First-principles data

LuMn2Al4 (I4/mmm) by r2SCAN → bulk modulus 84 GPa
Be3WMo2N6 (P3m1) by AFQMC on cohesion (against r2SCAN) → correction by AFQMC to the cohesive energy 0.17 eV per atom
Pb2RuO4 (P42/mbc) by HSE06 → calculated least direct gap 1.95 eV
MnAl4 (Im-3m) by r2SCAN → density 3.03 g/cm³, energy above competing phases 174 meV/atom, cohesive energy 3.53 eV/atom, states at Fermi level 0.28 per eV per atom [lab value: MnAl4 (phase not stated): density 3.624 g/cm³ (X-ray)]
AuInO2 (R-3m) by r2SCAN → shear modulus 36 GPa, Young's modulus 99 GPa
scheelite-type calcium selenate by r2SCAN → mean linear thermal expansion at 300 K in the full quasi-harmonic approximation by r2SCAN 15.4 10⁻⁶/K, share of the positive part of the expansion at 300 K that modes with a negative Grüneisen parameter cancel, by r2SCAN 0.00 %
Sc3B4C (Cm) by r2SCAN → density 3.73 g/cm³, cohesive energy 6.34 eV/atom, states at Fermi level 0.294 per eV per atom
BiSbS (C2/m) by r2SCAN+rVV10 → net magnetic moment 0.0 μB per atom
NiRh7S12 (P1) by r2SCAN → bulk modulus 152 GPa
La2AlO4 (P-1) by r2SCAN → volume 16 Å³ per atom
Cs4PH2I3 (Fmm2), (131) slab by r2SCAN → surface energy 0.1 J/m²
CrHfTe (P4/nmm) by r2SCAN+rVV10 → volume 22 Å³ per atom
VCrCo2Si2 (Pmc21) by r2SCAN → density 6.36 g/cm³, energy above competing phases 13 meV/atom, cohesive energy 4.94 eV/atom
YFeAl2 (Cmcm) by r2SCAN → volume 18 Å³ per atom
Be4SiO3N2 (Cmc21) by AFQMC on cohesion (with the RPA's size correction) → cohesive energy by AFQMC 6.04 eV per atom, share of the cohesive energy that comes from correlation 28 %
HfGeF8 (Cccm) by r2SCAN+rVV10 → volume 13 Å³ per atom
AsF5 (P63/mmc) by r2SCAN+rVV10 → shear modulus 6 GPa, Young's modulus 16 GPa
HfNi3 (Pm-3m) by PBEsol+DMFT at 600 K with a fixed double counting, paramagnetic → paramagnet's gap by DMFT 0.0 eV, mass enhancement by DMFT 1.13, electronic heat capacity coefficient γ by DMFT, per formula unit 4.6 mJ/(mol K²), largest instantaneous local moment along one axis by DMFT 1.01 μB, paramagnet's largest lasting local moment along one axis by DMFT 0.00 μB
MoBeB (P63/mmc) by r2SCAN → net magnetic moment 0.0 μB per atom
Sr3SnOSe4 (Pnma) by r2SCAN → volume 28 Å³ per atom
NaAgSe (P4/nmm) by r2SCAN → volume 22 Å³ per atom
Na15Sn4IO18F2 (P2) by r2SCAN+rVV10 → formation energy -1.9 eV per atom
Fe3Co4Ga (Im-3m), double counting: fixed, bands: pbesol, kelvin: 600 by PBEsol+DMFT at 600 K with a fixed double counting, paramagnetic → paramagnet's gap by DMFT 0.0 eV, paramagnet's largest lasting local moment along one axis by DMFT 2.47 μB, largest instantaneous local moment along one axis by DMFT 2.71 μB
CsTlO2 (I-42d) by r2SCAN → net magnetic moment 0.0 μB per atom